Calculated properties

According to LC-ωPBE-D3(BJ)/SMD//B3LYP-D4, the splitting of the SiH(OH)-Si bond by OH⁻ at a (100)-type edge atom of a water-solvated ten-atom silicon cage with dangling bonds saturated by hydrogen (3 further explicit waters, etchant at 1 mol/L, associative path) (remark: this method missed its lab check) has a Gibbs energy of the product complex relative to the separated reactants (25 °C) of -65.1 kJ/mol.
At the r2SCAN+rVV10 level, the monoclinic P21/c polymorph of ZrO2 doped with yttrium (6.25% of metal sites, each cation plane normal to the polar phase's b axis filled before the adjacent one is started) and compensated by oxygen vacancies (1.56% of oxygen sites) (stress-free, Zr30Y2O63 cell) (remark: not checked against measurements) shows a Hill bulk modulus of 169 GPa and a Hill shear modulus of 88 GPa.
At the scalar-relativistic MP2 level, an isolated neutral Tc–Cd atom pair (lowest electronic state found, spin-unrestricted) (remark: unlike r2SCAN's) shows a net number of unpaired spins (1.3 Å apart) of 1, a net number of unpaired spins (1.6 Å apart) of 1 and a net number of unpaired spins (2 Å apart) of 5.
According to hybrid DFT (HSE06), interstitial H in amorphous In-Ga-Zn-O with an In:Ga:Zn atomic ratio of 2:1:1 (mean over 6 sites with 2 In + 1 Zn around the hydroxyl's O, Fermi level at the conduction band minimum, against ½H2) (remark: a learned potential made the glass; not checked against measurements) has a formation energy (charge +1) of -0.73 eV.